Compound & System & Method & Nearest-neighbor Ga–Si distance (4 Si atoms) [Å] & Longitudinal force constant Φ_L(Ga–Si) for the 4 Si atoms nearest to Ga [eV/Å²] \\
\hline
β-silicon carbide & point defect Ga_C, q = -1 & HSE06 & 2.13 & 17.0 \\